DFT results

Li2TaNbO6 (R-3) / SevenNet-l3i5+D3(BJ) (machine-learned potential) / isotropic shear modulus μ (Hill approximation): 82.41 GPa / VRH-averaged elastic modulus E: 207.2 GPa / c11: 246.6 GPa / c12: 64.00 GPa / c13: 103.5 GPa / c33: 246.9 GPa
In2CTe (#160), Sb substitutional on Te (SbTe), 1/7 substitution / PBEsol / substitution energy: 0.85 eV
NbTaTi2O8 (C2/m) / MACE-MPA-0 (machine-learned potential) / bulk modulus: 196 GPa
ordered AlP0.75As0.25 (#38), Pb substitutional on Al (PbAl) (next to 1 As and 3 P), 1/16 substitution / LDA / substitution energy: 2.32 eV
PbGeO4 (#31) / PW91 (remark: doubtful: the gap is so narrow that the bands may be inverted) / electron band mass: 0.39 m0
Na2CuInP2 (#115), (001)-oriented surface, d_slab = 7.1 Å / LDA / E_vac − E_CBM: 2.46 eV
Ga2NAs (#156), (11-20)-oriented surface, d_slab = 7.1 Å / r2SCAN+D4 / calculated band-gap energy: 0.88 eV
ordered Ga0.5Al0.5As (#156), (11-20)-oriented surface, d_slab = 12.0 Å / HSE06@PBE / calculated min. direct gap: 2.074 eV
BiSb3Te6, I substituting for Te (site 3 of 6) in a sheet, 1 in 18 / PBEsol / calculated widest band gap in the vicinity of the Fermi level: 0.290 eV / calculated ε(lowest unoccupied) − ε(highest occupied): 0.000 eV
ordered GaSe0.75S0.25 (#8), two-dimensional structure, thickness of 2 layers / PBEsol+D3+SOC (remark: doubtful) / ionisation energy: 5.47 eV
BiSb3S3Te3 (#1), neutral Li interstitial defect (Li_i), 30-atom supercell, referenced to the pure elements / r2SCAN+D4 (remark: doubtful: it includes the strain energy of another functional's geometry) / E_form: -0.72 eV
TaVP2 (#44) / PBE (remark: without LO-TO splitting) / highest optical phonon frequency at Γ: 401 cm^-1
aluminum, (111)-oriented surface, d_slab = 18.7 Å / PET-MAD-S 1.6 (machine-learned potential) / E_surf: 1.01 J/m²; vs experiment: Al (Fm-3m): mean surface energy 1.14 J/m² (at 23-32% of melting temperature, possibly oxidized surface, void annealing)
CeLaTe6 (#38), two-dimensional structure, 1 monolayer / PBE+D3(BJ) / WF: 4.75 eV
2H-silver, (0001)-oriented surface, d_slab = 9.7 Å / EAM (force field) / E_surf: 0.91 J/m²; vs experiment: Ag (Fm-3m): mean surface energy 1.13 J/m² (solid-vapor interface)
Mn3Ni3AsP2 (#174), Al substitutional on Ni (AlNi), 1/9 substitution / PBE (remark: not the ground state; doubtful) / total spin magnetic moment of the cell: 19.95 Bohr magnetons